wurtzite CdS (P63mc) with In on 6.25% of the Cd sites (1.2×10²¹ cm⁻³), periodic array of neutral dopants, at the undoped r2SCAN+rVV10 lattice, no spin-orbit coupling; TASK on r2SCAN geometries (remark: not checked against measurements; its carriers are neither clearly free nor bound); EV(doped) − EV(undoped) with the host cores aligned: -0.042 eV; band-unfolding weight of the VBM state: 96 %; VBM weight on In: 0.4 %; VBM exchange splitting ΔEex (minority − majority): 0.008 eV
ZnO (space group P6_3mc) doped with 5.9×10²⁰ cm⁻³ of Nb replacing 1.39% of the Zn atoms, neutral dopant array, unrelaxed cell (undoped r2SCAN lattice), site symmetry m, SOC off; r2SCAN (remark: not checked against measurements; another form is close in energy, and other methods may prefer it); EV(doped) − EV(undoped) with the host cores aligned: -0.011 eV; band-unfolding weight of the VBM state: 91 %; VBM weight on Nb: 0.0 %; VBM exchange splitting ΔEex (minority − majority): 0.001 eV; host-core-aligned shift of the conduction band minimum (CBM) with doping: -0.029 eV; Bloch spectral weight of the CB edge: 98 %
SnO2 (P42/mnm) with Mn on 4.17% of the Sn sites (1.1×10²¹ cm⁻³), periodic array of neutral dopants, at the undoped r2SCAN lattice, no spin-orbit coupling; HSE06 on r2SCAN geometries (remark: not checked against measurements); EV(doped) − EV(undoped) with the host cores aligned: 0.067 eV; band-unfolding weight of the VBM state: 95 %; VBM weight on Mn: 0.0 %; VBM exchange splitting ΔEex (minority − majority): 0.036 eV; host-core-aligned shift of the conduction band minimum (CBM) with doping: 0.102 eV; Bloch spectral weight of the CB edge: 92 %
2H-WSe2 (P63/mmc) with Sb on 2.08% of the Se sites (6.7×10²⁰ cm⁻³), bulk layered crystal, periodic array of neutral dopants, at the undoped r2SCAN+rVV10 lattice, no spin-orbit coupling; LAK on r2SCAN+rVV10 geometries (remark: not checked against measurements); EV(doped) − EV(undoped) with the host cores aligned: 0.070 eV; band-unfolding weight of the VBM state: 96 %; VBM weight on Sb: 3.2 %; host-core-aligned shift of the conduction band minimum (CBM) with doping: 0.020 eV; Bloch spectral weight of the CB edge: 98 %; Sb character of the CBM: 0.5 %
BP (F-43m) with C on 6.25% of the B sites (2.7×10²¹ cm⁻³), periodic array of neutral dopants, at the undoped r2SCAN lattice, no spin-orbit coupling; TASK on r2SCAN geometries (remark: not checked against measurements); EV(doped) − EV(undoped) with the host cores aligned: -0.163 eV; band-unfolding weight of the VBM state: 97 %; VBM weight on C: 2.4 %; host-core-aligned shift of the conduction band minimum (CBM) with doping: -0.262 eV; Bloch spectral weight of the CB edge: 88 %; C character of the CBM: 6.9 %
bulk SiGe (F-43m) in which 1.56% of the silicon sites are occupied by sulfur (impurity density 3.7×10²⁰ cm⁻³), neutral dopants periodically arranged in the ordered alloy, cell fixed to the undoped r2SCAN one, site point group -43m, spin-orbit interaction omitted; HSE06 on r2SCAN geometries (remark: not checked against measurements; another form is close in energy, and other methods may prefer it; its carriers are neither clearly free nor bound); EV(doped) − EV(undoped) with the host cores aligned: -0.046 eV; band-unfolding weight of the VBM state: 97 %; VBM weight on S: 0.7 %
CdTe (F-43m) with Li on 1.56% of the Cd sites (2.3×10²⁰ cm⁻³), periodic array of neutral dopants, at the undoped r2SCAN+rVV10 lattice, no spin-orbit coupling; r2SCAN (remark: not checked against measurements); EV(doped) − EV(undoped) with the host cores aligned: 0.018 eV; band-unfolding weight of the VBM state: 98 %; VBM weight on Li: 0.1 %; host-core-aligned shift of the conduction band minimum (CBM) with doping: 0.044 eV; Bloch spectral weight of the CB edge: 98 %; Li character of the CBM: 0.1 %
Si-doped GaSb (F-43m, 6.25% of Sb sites substituted, 1.1×10²¹ cm⁻³), non-SOC calculation, ordered array of charge-neutral dopants, undoped r2SCAN+rVV10 cell parameters; LAK on r2SCAN geometries (remark: not checked against measurements); EV(doped) − EV(undoped) with the host cores aligned: 0.084 eV; band-unfolding weight of the VBM state: 99 %; VBM weight on Si: 2.6 %; host-core-aligned shift of the conduction band minimum (CBM) with doping: 0.082 eV; Bloch spectral weight of the CB edge: 99 %; Si character of the CBM: 2.3 %
wz-CdSe (P6_3mc) with In substituting on 6.25% of the Cd sites, 1.1×10²¹ cm⁻³, non-SOC calculation, ordered array of charge-neutral dopants, undoped r2SCAN+rVV10 cell parameters; r2SCAN (remark: not checked against measurements); EV(doped) − EV(undoped) with the host cores aligned: -0.046 eV; band-unfolding weight of the VBM state: 94 %; VBM weight on In: 0.2 %; host-core-aligned shift of the conduction band minimum (CBM) with doping: -0.212 eV; Bloch spectral weight of the CB edge: 92 %; In character of the CBM: 14 %
Te-doped AlP (F-43m, 6.25% of P sites substituted, 1.5×10²¹ cm⁻³), periodically repeated neutral dopants, lattice constants fixed at the undoped r2SCAN values, no SOC; r2SCAN (remark: not checked against measurements); EV(doped) − EV(undoped) with the host cores aligned: -0.072 eV; band-unfolding weight of the VBM state: 99 %; VBM weight on Te: 8.1 %; host-core-aligned shift of the conduction band minimum (CBM) with doping: -0.101 eV; Bloch spectral weight of the CB edge: 99 %; Te character of the CBM: 4.1 %
Zn2SnO4 (P4122) with Ga on 6.25% of the Zn sites (1.5×10²¹ cm⁻³), periodic array of neutral dopants, site beside 6 O, at the undoped r2SCAN lattice, site symmetry 2, no spin-orbit coupling; r2SCAN (remark: not checked against measurements; another form is close in energy, and other methods may prefer it); EV(doped) − EV(undoped) with the host cores aligned: -0.086 eV; band-unfolding weight of the VBM state: 92 %; VBM weight on Ga: 0.2 %; host-core-aligned shift of the conduction band minimum (CBM) with doping: -0.129 eV; Bloch spectral weight of the CB edge: 99 %; Ga character of the CBM: 2.5 %
heavily Te-doped Si₃Ge (P-4m2) with 3.12% substitution on the Ge sublattice (3.8×10²⁰ cm⁻³), neutral dopants arranged periodically in an ordered alloy, fixed undoped r2SCAN cell, without spin-orbit interaction; r2SCAN (remark: not checked against measurements); EV(doped) − EV(undoped) with the host cores aligned: -0.041 eV; band-unfolding weight of the VBM state: 98 %; VBM weight on Te: 1.1 %; host-core-aligned shift of the conduction band minimum (CBM) with doping: -0.244 eV; Bloch spectral weight of the CB edge: 72 %; Te character of the CBM: 10 %
O-substituted 2H-MoTe₂ (P63/mmc, 1% of Te replaced, N_O = 2.6×10²⁰ cm⁻³), bulk layered host at its undoped r2SCAN+rVV10 lattice constants, regularly spaced neutral dopants, without spin-orbit effects; TASK on r2SCAN+rVV10 geometries (remark: not checked against measurements); EV(doped) − EV(undoped) with the host cores aligned: 0.037 eV; band-unfolding weight of the VBM state: 95 %; VBM weight on O: 1.1 %; host-core-aligned shift of the conduction band minimum (CBM) with doping: 0.019 eV; Bloch spectral weight of the CB edge: 95 %; O character of the CBM: 0.2 %
Ge-doped MgZnO₂ (Pmc2₁) with 3.12% of the Zn sites replaced by Ge (6.6×10²⁰ cm⁻³), ordered alloy, periodic neutral dopants, undoped r2SCAN lattice, site symmetry m, no SOC; TASK on r2SCAN geometries (remark: not checked against measurements; another form is close in energy, and other methods may prefer it); EV(doped) − EV(undoped) with the host cores aligned: 0.000 eV; band-unfolding weight of the VBM state: 91 %; VBM weight on Ge: 0.0 %; host-core-aligned shift of the conduction band minimum (CBM) with doping: 0.162 eV; Bloch spectral weight of the CB edge: 88 %; Ge character of the CBM: 3.5 %
Zr-substituted 2H-WSe₂ (P63/mmc, 4.17% of W replaced, N_Zr = 6.7×10²⁰ cm⁻³), bulk layered host at its undoped r2SCAN+rVV10 lattice constants, regularly spaced neutral dopants, without spin-orbit effects; LAK on r2SCAN+rVV10 geometries (remark: not checked against measurements); EV(doped) − EV(undoped) with the host cores aligned: 0.141 eV; band-unfolding weight of the VBM state: 86 %; VBM weight on Zr: 4.3 %; host-core-aligned shift of the conduction band minimum (CBM) with doping: 0.047 eV; Bloch spectral weight of the CB edge: 96 %; Zr character of the CBM: 0.5 %
Ge-substituted InGaZnO₄ (R3m, 11.1% of the Zn sublattice, 1.4×10²¹ cm⁻³), Ga/Zn layer-ordered crystal, periodic neutral dopants on Cs sites, pristine r2SCAN cell, no SOC; r2SCAN (remark: not checked against measurements); EV(doped) − EV(undoped) with the host cores aligned: -0.165 eV; band-unfolding weight of the VBM state: 71 %; VBM weight on Ge: 0.1 %; host-core-aligned shift of the conduction band minimum (CBM) with doping: -0.191 eV; Bloch spectral weight of the CB edge: 97 %; Ge character of the CBM: 2.2 %
Tc-substituted 2H-WS₂ (P63/mmc, 4.17% of W replaced, N_Tc = 7.7×10²⁰ cm⁻³), bulk, supercell with neutral dopants, fixed undoped r2SCAN+rVV10 lattice, Wyckoff site symmetry mm2, spin-orbit coupling omitted; LAK on r2SCAN+rVV10 geometries (remark: not checked against measurements; another form is close in energy, and other methods may prefer it); EV(doped) − EV(undoped) with the host cores aligned: -0.055 eV; band-unfolding weight of the VBM state: 91 %; VBM weight on Tc: 5.9 %; VBM exchange splitting ΔEex (minority − majority): 0.061 eV
Nb-substituted cubic SrTiO₃ (Pm-3m) ([Nb] = 6.2×10²⁰ cm⁻³, 3.7% of Ti sites), periodically repeated neutral dopants, lattice constants fixed at the undoped r2SCAN values, no SOC; r2SCAN (remark: not checked against measurements; forms that distort the whole host were lower); EV(doped) − EV(undoped) with the host cores aligned: -0.043 eV; band-unfolding weight of the VBM state: 100 %; VBM weight on Nb: 0.0 %; host-core-aligned shift of the conduction band minimum (CBM) with doping: 0.009 eV; Bloch spectral weight of the CB edge: 96 %; Nb character of the CBM: 4.6 %
bulk GaP (F-43m) in which 3.12% of the phosphorus sites are occupied by tellurium (impurity density 7.7×10²⁰ cm⁻³), periodically repeated neutral dopants, lattice constants fixed at the undoped r2SCAN values, no SOC; HSE06 on r2SCAN geometries (remark: not checked against measurements); EV(doped) − EV(undoped) with the host cores aligned: -0.028 eV; band-unfolding weight of the VBM state: 99 %; VBM weight on Te: 3.6 %; host-core-aligned shift of the conduction band minimum (CBM) with doping: -0.097 eV; Bloch spectral weight of the CB edge: 90 %; Te character of the CBM: 3.0 %
bulk ZnTe (F-43m) in which 3.12% of the tellurium sites are occupied by phosphorus (impurity density 5.6×10²⁰ cm⁻³), non-SOC calculation, ordered array of charge-neutral dopants, undoped r2SCAN+rVV10 cell parameters; r2SCAN (remark: not checked against measurements); EV(doped) − EV(undoped) with the host cores aligned: 0.043 eV; band-unfolding weight of the VBM state: 98 %; VBM weight on P: 2.8 %; host-core-aligned shift of the conduction band minimum (CBM) with doping: 0.009 eV; Bloch spectral weight of the CB edge: 99 %; P character of the CBM: 2.0 %
GaSb (F-43m) with C on 6.25% of the Sb sites (1.1×10²¹ cm⁻³), periodic array of neutral dopants, at the undoped r2SCAN+rVV10 lattice, no spin-orbit coupling; LAK on r2SCAN geometries (remark: not checked against measurements); EV(doped) − EV(undoped) with the host cores aligned: 0.022 eV; band-unfolding weight of the VBM state: 91 %; VBM weight on C: 2.3 %; host-core-aligned shift of the conduction band minimum (CBM) with doping: -0.465 eV; Bloch spectral weight of the CB edge: 80 %; C character of the CBM: 4.9 %
bulk AlP (F-43m) in which 3.12% of the phosphorus sites are occupied by oxygen (impurity density 7.6×10²⁰ cm⁻³), neutral dopants in a periodic supercell, lattice constants fixed at the undoped r2SCAN values, 3m site symmetry, without SOC; TASK on r2SCAN geometries (remark: not checked against measurements); EV(doped) − EV(undoped) with the host cores aligned: -0.024 eV; band-unfolding weight of the VBM state: 91 %; VBM weight on O: 0.5 %; VBM exchange splitting ΔEex (minority − majority): 0.011 eV; host-core-aligned shift of the conduction band minimum (CBM) with doping: 0.038 eV; Bloch spectral weight of the CB edge: 91 %
heavily Se-doped GaAlAs₂ (P-4m2) with 3.12% substitution on the As sublattice (6.8×10²⁰ cm⁻³), neutral dopants arranged periodically in an ordered alloy, fixed undoped r2SCAN cell, without spin-orbit interaction; r2SCAN (remark: not checked against measurements); EV(doped) − EV(undoped) with the host cores aligned: -0.069 eV; band-unfolding weight of the VBM state: 98 %; VBM weight on Se: 1.5 %; host-core-aligned shift of the conduction band minimum (CBM) with doping: -0.070 eV; Bloch spectral weight of the CB edge: 97 %; Se character of the CBM: 2.1 %
wz-CdS (P6_3mc) with Br substituting on 6.25% of the S sites, 1.2×10²¹ cm⁻³, non-SOC calculation, ordered array of charge-neutral dopants, undoped r2SCAN+rVV10 cell parameters; r2SCAN (remark: not checked against measurements); EV(doped) − EV(undoped) with the host cores aligned: -0.039 eV; band-unfolding weight of the VBM state: 87 %; VBM weight on Br: 0.5 %; host-core-aligned shift of the conduction band minimum (CBM) with doping: -0.112 eV; Bloch spectral weight of the CB edge: 99 %; Br character of the CBM: 1.8 %
heavily Cd-doped InAlP₂ (P-4m2) with 3.12% substitution on the In sublattice (3.4×10²⁰ cm⁻³), neutral dopants arranged periodically in an ordered alloy, fixed undoped r2SCAN cell, without spin-orbit interaction; LAK on r2SCAN geometries (remark: not checked against measurements); EV(doped) − EV(undoped) with the host cores aligned: 0.077 eV; band-unfolding weight of the VBM state: 85 %; VBM weight on Cd: 3.8 %; host-core-aligned shift of the conduction band minimum (CBM) with doping: 0.029 eV; Bloch spectral weight of the CB edge: 99 %; Cd character of the CBM: 0.6 %
2H-MoSe2 (P63/mmc) with Fe on 4.17% of the Mo sites (6.7×10²⁰ cm⁻³), bulk layered crystal, periodic array of neutral dopants, at the undoped r2SCAN+rVV10 lattice, site symmetry mm2, no spin-orbit coupling; LAK on r2SCAN+rVV10 geometries (remark: not checked against measurements; another form is close in energy, and other methods may prefer it); EV(doped) − EV(undoped) with the host cores aligned: 0.024 eV; band-unfolding weight of the VBM state: 67 %; VBM weight on Fe: 6.1 %; VBM exchange splitting ΔEex (minority − majority): -0.040 eV; host-core-aligned shift of the conduction band minimum (CBM) with doping: 0.007 eV; Bloch spectral weight of the CB edge: 82 %
C-doped AlAs (F-43m, 6.25% of Al sites substituted, 1.4×10²¹ cm⁻³), periodically repeated neutral dopants, lattice constants fixed at the undoped r2SCAN values, no SOC; HSE06 on r2SCAN geometries (remark: not checked against measurements); EV(doped) − EV(undoped) with the host cores aligned: 0.048 eV; band-unfolding weight of the VBM state: 95 %; VBM weight on C: 1.2 %; VBM exchange splitting ΔEex (minority − majority): 0.025 eV; host-core-aligned shift of the conduction band minimum (CBM) with doping: -0.012 eV; Bloch spectral weight of the CB edge: 93 %
diamond (Fd-3m) with Si on 3.12% of the C sites (5.5×10²¹ cm⁻³), periodic array of neutral dopants, at the undoped r2SCAN lattice, no spin-orbit coupling; TASK on r2SCAN geometries (remark: not checked against measurements); EV(doped) − EV(undoped) with the host cores aligned: 0.222 eV; band-unfolding weight of the VBM state: 92 %; VBM weight on Si: 5.4 %; host-core-aligned shift of the conduction band minimum (CBM) with doping: -0.044 eV; Bloch spectral weight of the CB edge: 95 %; Si character of the CBM: 7.8 %
bulk GaSb (F-43m) in which 3.12% of the gallium sites are occupied by thallium (impurity density 5.5×10²⁰ cm⁻³), non-SOC calculation, ordered array of charge-neutral dopants, undoped r2SCAN+rVV10 cell parameters; r2SCAN (remark: not checked against measurements); EV(doped) − EV(undoped) with the host cores aligned: 0.027 eV; band-unfolding weight of the VBM state: 98 %; VBM weight on Tl: 1.1 %; host-core-aligned shift of the conduction band minimum (CBM) with doping: 0.001 eV; Bloch spectral weight of the CB edge: 100 %; Tl character of the CBM: 1.1 %
P4̅m2 InAlP₂ with O at 3.4×10²⁰ cm⁻³ on 1.56% of P sites, neutral dopants arranged periodically in an ordered alloy, fixed undoped r2SCAN cell, without spin-orbit interaction; r2SCAN (remark: not checked against measurements); EV(doped) − EV(undoped) with the host cores aligned: -0.019 eV; band-unfolding weight of the VBM state: 95 %; VBM weight on O: 0.2 %; VBM exchange splitting ΔEex (minority − majority): 0.004 eV; host-core-aligned shift of the conduction band minimum (CBM) with doping: 0.040 eV; Bloch spectral weight of the CB edge: 95 %
Ge-doped BP (F-43m, 3.12% of B sites substituted, 1.3×10²¹ cm⁻³), periodically repeated neutral dopants, lattice constants fixed at the undoped r2SCAN values, no SOC; r2SCAN (remark: not checked against measurements); EV(doped) − EV(undoped) with the host cores aligned: -0.033 eV; band-unfolding weight of the VBM state: 99 %; VBM weight on Ge: 1.9 %; host-core-aligned shift of the conduction band minimum (CBM) with doping: -0.123 eV; Bloch spectral weight of the CB edge: 97 %; Ge character of the CBM: 4.4 %
heavily Te-doped Si₃Ge (P-4m2) with 1.04% substitution on the Si sublattice (3.8×10²⁰ cm⁻³), ordered alloy, periodic neutral dopants, site beside 2 Si and 2 Ge, undoped r2SCAN lattice, site symmetry mm2, no SOC; LAK on r2SCAN geometries (remark: not checked against measurements; another form is close in energy, and other methods may prefer it; its carriers are neither clearly free nor bound); EV(doped) − EV(undoped) with the host cores aligned: -0.040 eV; band-unfolding weight of the VBM state: 99 %; VBM weight on Te: 1.1 %; host-core-aligned shift of the conduction band minimum (CBM) with doping: -0.067 eV; Bloch spectral weight of the CB edge: 97 %; Te character of the CBM: 3.5 %